Computed values

Crystal	Space group	Theory	Result
Ba2AsF	#129	r2SCAN+rVV10	volume 29 Å³ per atom
Np2BrCl7	#1	HSE06	calculated band gap 2.4 eV
Cs3Cu2Br2Cl3	#155	r2SCAN+rVV10	density 4.12 g/cm³; energy above competing phases 74 meV/atom; cohesive energy 3.24 eV/atom
NaCo5CrS7	P3m1	r2SCAN	energy of formation -0.7 eV per atom
Ba2PbI6	#189	HSE06	calculated band gap 3.1 eV
BaLu2Te4	#63	r2SCAN+rVV10	calculated band gap 0.7 eV
Rb2HfF6 (rubidium hexafluorohafnate)	#164	HSE06	net moment 0.0 μB per atom
ScReB4	#65	r2SCAN	net moment 0.0 μB per atom
CsKMg2Bi2	#129	HSEsol	calculated band gap 1.1 eV
Sr2NbMoO6	#14	HSE06	volume 13 Å³ per atom
ScH2	Cmce	PBE	net moment 0.0 μB per atom
SiPN3	#9	PBE	energy of formation -0.6 eV per atom